Formula	Space group	Functional	Log moment slope with log volume	Hydrostatic bulk modulus [GPa]
Y$_{8}$CoCu$_{2}$	C2/m	DFT-r2SCAN	1.27	51.6
Mn$_{3}$SbO$_{8}$	P6$_{3}$mc	r²SCAN+U	0.47	137
Ta2Mn3Ir	R-3m	DFT-r2SCAN	1.56	176
TaWSe$_{4}$	P-6m2	r²SCAN+rVV10	1.25	35.4
Y2Co	C2/m	DFT-r2SCAN	1.42	48.2
MnFeCo$_{2}$	P4/mmm	DFT-r2SCAN	0.37	203
CoMn2Te4	C2/m	DFT-r2SCAN	0.53	56.7
LaHg2	P6/mmm	DFT-r2SCAN	-2.15	52.7
Ti$_{6}$NbIn	Pm-3	DFT-r2SCAN	2.02	113
MnPd$_{5}$	P-62m	DFT-r2SCAN	0.15	167
Y$_{5}$Si$_{3}$	I4/mcm	DFT-r2SCAN	0.86	65.1
Y$_{3}$MnGa$_{3}$Ge$_{2}$	P-62m	DFT-r2SCAN	0.74	82.5
Sc$_{2}$Bi	P4/nmm	DFT-r2SCAN	1.20	67.4
V$_{6}$PdGa	Pm-3	DFT-r2SCAN	5.50	155
Co$_{2}$TiIn	P4/mmm	DFT-r2SCAN	1.49	139
MnSn	P6$_{3}$/mmc	DFT-r2SCAN	0.68	64.0